DFT results

According to r²SCAN, cubic YRhCu4 (F-43m) has a magnetic moment of 0.00 μ_B/atom. At the r2SCAN+rVV10 level, LaCu2GaSe4 (I-42m) shows a magnetic moment of 0.00 μ_B/atom. At the GGA-PBEsol level, monoclinic ZrWRu2P2 (P2_1/m) shows a magnetic moment of 0.00 μ_B/atom. At the r²SCAN level, ZrCu2Si2 (I4/mmm) shows a magnetic moment of 0.00 μ_B/atom. According to rev-vdW-DF2, anti-K2NiF4-type K4OBr2 has a magnetic moment of 0.00 μ_B/atom. According to r²SCAN, orthorhombic Sc3Sn7 (Cmmm) has a magnetic moment of 0.00 μ_B/atom. At the r²SCAN level, orthorhombic Rb2Pd3S4 (Fmmm) shows a magnetic moment of 0.00 μ_B/atom. According to r²SCAN, cubic BeAlB3O7 (P-43m) has a magnetic moment of 0.00 μ_B/atom. At the r2SCAN+rVV10 level, rhombohedral Ba2AsI (R-3m) shows a magnetic moment of 0.00 μ_B/atom. According to optB86b-vdW, rhombohedral Lu2AsI2 (R-3m) has a magnetic moment of 0.00 μ_B/atom. According to r²SCAN, hexagonal TmAuO2 (P6_3/mmc) (remark: 4f moments left out) has a magnetic moment of 0.00 μ_B/atom. At the r2SCAN+rVV10 level, SrLaGa (Cmcm) shows a magnetic moment of 0.30 μ_B/atom. At the GGA-PBE level, tetragonal CsLiIr4Si4 (P4/mmm) shows a magnetic moment of 0.00 μ_B/atom. According to GGA-PBE, LiTiO2 (I41/amd) has a magnetic moment of 0.00 μ_B/atom. At the GGA-PBE level, Ir2ZnB2 (I4/mmm) shows a magnetic moment of 0.00 μ_B/atom. At the r²SCAN level, orthorhombic Zr2Ga3Sb (Pmma) shows a magnetic moment of 0.00 μ_B/atom. According to r²SCAN, orthorhombic Si7P6S2 (Immm) has a magnetic moment of 0.00 μ_B/atom. According to BEEF-vdW, hexagonal Pd6Ge2P (P-62m) has a magnetic moment of 0.00 μ_B/atom. At the r²SCAN level, monoclinic Bi2ZnF8 (C2/m) shows a magnetic moment of 0.00 μ_B/atom. According to r²SCAN, monoclinic potassium cyanamide (C2/m) has a magnetic moment of 0.00 μ_B/atom. According to r2SCAN+rVV10, anti-Ruddlesden-Popper Ba4Bi2O has a magnetic moment of 0.00 μ_B/atom. According to r²SCAN, orthorhombic Tb2NiIr (Pmc2_1) (remark: 4f moments left out) has a magnetic moment of 0.00 μ_B/atom. At the r²SCAN level, Nb2CH2 (P-3m1) shows a magnetic moment of 0.00 μ_B/atom. According to r²SCAN, BaZnSi (P63/mmc) has a magnetic moment of 0.00 μ_B/atom. According to HSE06, orthorhombic Pr4O4S3 (Amm2) (remark: 4f moments left out) has a magnetic moment of 0.00 μ_B/atom. At the r²SCAN level, β-molybdenum disilicide (P6_222) shows a magnetic moment of 0.00 μ_B/atom. At the r²SCAN level, Y3ScO6 (R-3) shows a magnetic moment of 0.00 μ_B/atom. At the r²SCAN level, triclinic Rb4TiO4 (P-1) shows a magnetic moment of 0.00 μ_B/atom. At the r2SCAN+rVV10 level, trigonal lithium hexafluorotitanate (P-31m) shows a magnetic moment of 0.00 μ_B/atom. At the r2SCAN+rVV10 level, rhombohedral PbZn4Sn3O12 (R3c) shows a magnetic moment of 0.00 μ_B/atom. At the r²SCAN level, cubic ScMg3 (I-43m) shows a magnetic moment of 0.00 μ_B/atom. According to r²SCAN, cubic OsPtBe2 (Fm-3m) has a magnetic moment of 0.00 μ_B/atom.